Simulation summary

With harmonic transition-state theory on optB88-vdW//rev-vdW-DF2, we obtain for the reaction CH2C(CH)OH* → CH2C(CH)O* + H* on Cu(111) (remark: the same calculation in rev-vdW-DF2 missed its lab check on barriers) a log10 k_fwd (s⁻¹) at 200 °C of 0.8, a log10 k_fwd (s⁻¹) at 300 °C of 2.9, a log10 k_fwd (s⁻¹) at 400 °C of 4.4 and a log10 of the reverse rate coefficient in s⁻¹ per surface site at 300 °C, for unit coverages of the reacting species of 5.9.

Calculations on gaseous RuH(PF3) (name: hydrido(trifluorophosphine)ruthenium) with B2GP-PLYP-D3(BJ)//ωB97X-D3(BJ) (remark: not checked against measurements) yield a first vertical ionization energy of 8.25 eV, an adiabatic ionization energy (AIE) of 7.92 eV, a vertical electron affinity (VEA) of 0.75 eV, an EA_adiab of 1.33 eV and a vertical detachment energy (VDE) of the anion of 2.47 eV.

Calculations on e + Bi(OH) → Bi+ + OH- + e (ion-pair production, gas phase) with PBE0-D3(BJ)//ωB97X-D3(BJ) (remark: not checked against measurements; an atom's spin-orbit lowering may be too small) yield a 0 K thermochemical limit for the reaction of 8.48 eV.

With rev-vdW-DF2, we obtain for dissociation of adsorbed H2 into 2 adsorbed H atoms on Ir(111) at an I precoverage of 6.8 nm⁻² (slab area 1.03 × 10⁻¹⁴ cm² per cell) (remark: this method missed its lab check on clean surfaces' barriers; an adsorbed state may be short-lived; getting through the layer probably has a higher barrier; no saddle was found on the path) a barrier along the proposed path, relative to the adsorbed reactant of 0.22 eV.

Calculations on the aqueous equilibrium [SbF2(OH)(H2O)2] + HF ⇌ [SbF3(H2O)2] + H2O with r²SCAN-D4/SMD//B3LYP-D4 with no outer waters (remark: not checked against measurements, and ωB97M-V/SMD's mean absolute error on binding constants is 8.1 log units) yield a logarithm of the equilibrium constant (log_10 K) at 25 °C of 6.5.

Calculations on a silver interstitial in monoclinic hafnium(IV) oxide (overall spin moment 0 μB when the defect charge is +3, 1 μB when it is +2) with HISS (remark: the host also self-traps holes; such values missed their lab check) yield a vertical emission energy for radiative capture of a hole by the defect in charge state +2 of 0.28 eV and an E_opt (vertical), hole photoionization to the valence band from charge +3 of 2.78 eV.

Calculations on the aqueous reaction HF + SiH2(GeH3)2 → SiHF(GeH3)2 + H2 (undissociated molecules at 1 mol/L in pure water, no explicit solvent) with PBE0-D3(BJ)/SMD//B3LYP-D4 (remark: checked against only a few measurements; the continuum hydrates HF too weakly) yield a Δ_rG(25 °C) of -67.0 kJ/mol.

With rev-vdW-DF2//r²SCAN+rVV10, we obtain for GeH4 on bare beta-Ga2O3(010) (coverage 0.73 per nm², reacted: split into GeH3 (on O) and H (on Ga), 1 Ge-H bond opened) (remark: not checked against measurements; the surface is metastable, as it has a lower form; other products may be lower) a reactive chemisorption energy, gas-phase reference (negative = exothermic) of -1.53 eV.

With B2GP-PLYP-D3(BJ)//ωB97X-D3(BJ), we obtain for the gas-phase DEA reaction CH2FCF3 + e⁻ → CF3CH2⁻ + F (parent molecule: 1,1,1,2-tetrafluoroethane) (remark: not checked against measurements) a 0 K thermochemical limit for the reaction of 3.23 eV.

With HSE06 + Boltzmann transport with a constant relaxation time, we obtain for sudburyite (palladium monoantimonide) (space group P63/mmc) (structure optimized with r2SCAN) (remark: the same calculation in r2SCAN missed its lab check on Hall coefficients for a constant mean free path) a low-field Hall coefficient R_0 for H ∥ a at T = 295 K of 0.189 ×10⁻¹⁰ m³/C, a low-field ordinary R_H (295 K, H ∥ c) of -1.04 ×10⁻¹⁰ m³/C and a directionally averaged low-field Hall coefficient R_0 at T = 295 K of -0.222 ×10⁻¹⁰ m³/C.

With HSE06-D3(BJ)//r²SCAN+rVV10, we obtain for the reaction O-H* + MoCp2H2 → O-MoH(C5H5)2* + H2 (MoCp2H2 = bis(cyclopentadienyl)dihydridomolybdenum) on hydroxylated monoclinic ZrO2(-111) facet bearing 4.5 bridging OH groups per square nanometer (1.33 nm² of surface per supercell) (remark: not checked against measurements) an E(adsorbed products) − E(separated reactants) of -0.88 eV, a reaction energy from the separated reactants to the separated products of -0.70 eV and a reaction energy for desorption of the gaseous product of 0.18 eV.

With ωB97M-V//ωB97X-D3(BJ), we obtain for the gas-phase dissociation Htriaz → (CH3)2CHNHNNC(CH3)2 + H (parent molecule: 1,3-diisopropyltriazene) (remark: not checked against measurements) a bond cleavage energy at 0 K of 3.24 eV.

Calculations on a Ga atom (bonded to 4 N at 1.95 to 1.96 Å; 6.1 Å into the Al0.25Ga0.75N from the interface at the N face (000-1) of GaN) in a stack of Al0.25Ga0.75N grown pseudomorphically on GaN(0001) with HSE06 ΔSCF (remark: atoms' shifts narrowly missed their lab check; one small model of the interface; the alloy is an ordered stand-in; includes this model's interface dipole) yield an E_B − ⟨E_B⟩ for Ga 2p (average taken inside the GaN) of 0.10 eV.

Calculations on La7Pt3 (space group P63mc) (structure optimized with r2SCAN) with r²SCAN+SOC + Boltzmann transport with a constant mean free path (remark: not checked against measurements) yield a transverse orbital magnetoresistance Δρ/ρ at Bλ = 100 T nm (averaged over three axes) of 6.2 %, a transverse orbital magnetoresistance Δρ/ρ at Bλ = 1000 T nm (averaged over three axes) of 120 %, a longitudinal orbital MR (three-axis average, field × mean free path = 100 T nm) of 3.0 % and a longitudinal orbital MR (three-axis average, field × mean free path = 1000 T nm) of 37 %.

With GGA-PBEsol, we obtain for Ti on Cu's site in CuAl (space group C2/m) (the 4i Cu site whose nearest neighbor is Al at 2.38 Å, cell with β = 125°) (remark: not checked against measurements) a defect formation energy relative to the lowest-energy Ti site at the Cu-rich limit where a native defect becomes spontaneous of 0.75 eV, a defect formation energy relative to the lowest-energy Ti site at the Al-rich limit where a native defect becomes spontaneous of 0.39 eV and a ΔE_f relative to the most stable Ti site (midpoint chemical potentials) of 0.39 eV.

With harmonic transition-state theory on optB88-vdW//rev-vdW-DF2, we obtain for the formation of C* and O* from CO* on Ru(0001) already covered by 5.9 CO per nm² (slab area 1.02 × 10⁻¹⁴ cm² per cell) (remark: the same calculation in rev-vdW-DF2 missed its lab check on clean surfaces' barriers) a log10 k_fwd (s⁻¹) at 200 °C of -10.0, a log10 k_fwd (s⁻¹) at 300 °C of -6.1, a log10 k_fwd (s⁻¹) at 400 °C of -3.4 and a log10 of the reverse rate coefficient in s⁻¹ per surface site at 300 °C, for unit coverages of the reacting species of -4.8.